DFT results

| formula | case | functional | remark | free-surface segregation energy from a substitutional site in bulk NiAl (negative if bound) (solute on the TaN fracture surface) [eV] |
|---|---|---|---|---|
| Cl substituting for Ni at the coincidence interface of NiAl(110) with Ta-terminated WC-type TaN(0001) | one solute atom per 1.51 nm², matched at 13:20 surface cells, rotated by 16.1°, TaN strained by 1.5% and -0.6% | r2SCAN | not checked against measurements; an idealized interface, with no sites tried inside the TaN; the host has moments that may be an artifact; the conductor would break within itself first | -6.45 |